| Compound | Case | Functional | Remark | Result |
|---|---|---|---|---|
| bilayer of GaSe-type GaInTe2 (Te-Ga-In-Te from the bottom) on GaSe-type GaInTe2 (Te-In-Ga-Te from the bottom) in AbbA AccA stacking | stacking order: bottom → top, anions: uppercase | HSE06-D3(BJ) on r2SCAN+rVV10 geometries | not checked against measurements; sensitive to the layer spacing, which this method didn't relax | energy referenced to the AbbA BaaB stacking configuration 154.83 meV per unit cell |
| a bilayer of GaSe-type GaInS2 (S-In-Ga-S from the bottom) on GaSe in AbbA AccA stacking | sites lettered from the bottom, anions in capitals, strained to a common lattice | optB86b-vdW | not checked against measurements; sensitive to the choice of valence shells | energy referenced to the AbbA BaaB stacking configuration 69.82 meV per unit cell; interlayer distance between facing atomic planes 3.735 Å |